Calculated properties

r²SCAN predicts that the (001) surface of YAl (Cmcm) (8.8 Å film) has an E_vac − E_F of 3.49 eV.
PBEsol predicts that the (100) surface of Mg3WRh4 (I4/mmm) (8.7 Å film) has an E_vac − E_F of 4.41 eV.
HISS predicts that TiNb2C(10-10) surface (P6_3/mmc, No. 194) (10.6 Å film) has an E_vac − E_F of 3.25 eV.
r²SCAN predicts that the (110) surface of Nb5W3 (P4/mmm) (6.8 Å film) has an E_vac − E_F of 4.65 eV.